{"formula": "CdHg₂S₃(100) surface", "sg": "Cmc2₁, #36", "case": "12.4 Å thick film", "xc": "DFT-r2SCAN", "E_surf [J m-2]": 0.2}
{"formula": "ordered PbSe₀.₈Te₀.₂(100) surface", "sg": "I4/mmm, #139", "case": "8.7 Å thick film", "xc": "DFT (LDA)", "remark": "doubtful: it includes the strain energy of another functional's geometry", "E_surf [J m-2]": 0.4}
{"formula": "In2GaAlTe4", "sg": "C2", "case": "(100) surface, 7.0 Å film", "xc": "HISS", "remark": "doubtful: it includes the strain energy of another functional's geometry", "E_surf [J m-2]": 0.3}
{"formula": "ScRu₃Sn₂(101̄0) surface", "sg": "P3̄m1, #164", "case": "3.9 Å thick film", "xc": "BEEF-vdW", "remark": "doubtful: it includes the strain energy of another functional's geometry", "E_surf [J m-2]": 1.8}
{"formula": "Ba₂Pb(001) surface", "sg": "Pnma, #62", "case": "5.3 Å thick film", "xc": "SG4", "remark": "doubtful: it includes the strain energy of another functional's geometry", "E_surf [J m-2]": 0.5}
{"formula": "RbHgBiBr₆(112̄0) surface", "sg": "P312, #149", "case": "3.7 Å thick film", "xc": "MACE-MPA-0+D3(BJ) (machine-learned potential)", "E_surf [J m-2]": 0.2}
{"formula": "ScCuSSe(100) surface", "sg": "C2/m, #12", "case": "18.6 Å thick film", "xc": "vdW-DF3-opt1", "remark": "doubtful: it includes the strain energy of another functional's geometry", "E_surf [J m-2]": 0.5}
{"formula": "Nb₅CrMn₄(110) surface", "sg": "P4/mmm, #123", "case": "8.6 Å thick film", "xc": "DFT-PBEsol", "E_surf [J m-2]": 2.9}
{"formula": "SrLaAgIn", "sg": "F-43m", "case": "(110) surface, 8.2 Å film", "xc": "DFT-PBEsol", "E_surf [J m-2]": 0.7}
{"formula": "CoNiCu(110) surface", "sg": "P4mm, #99", "case": "6.9 Å thick film", "xc": "optB88-vdW", "remark": "doubtful: it includes the strain energy of another functional's geometry", "E_surf [J m-2]": 2.5}
{"formula": "V8Ru", "sg": "I4/mmm", "case": "(101) surface, 11.2 Å film", "xc": "PET-OMat-S (machine-learned potential)", "E_surf [J m-2]": 2.7}
{"formula": "MnHgSe₂(112̄0) surface", "sg": "R3̄m, #166", "case": "5.0 Å thick film", "xc": "PET-OMat-S (machine-learned potential)", "E_surf [J m-2]": 0.4}